Calculated properties

* Ga2Al2AsSb3 in P3m1, -1% biaxial strain in the (11-20) plane: r²SCAN cell volume per atom 27 Å^3/atom
* cubic KCdIrH6 in F-43m: HSE cell volume per atom 11 Å^3/atom
* tetragonal Cs2CdZrO4 in I-4: GGA-PBEsol cell volume per atom 21 Å^3/atom
* rhombohedral Ba2ScBiO6 in R-3, +1% equibiaxial strain in (0001): GGA-PBEsol cell volume per atom 15 Å^3/atom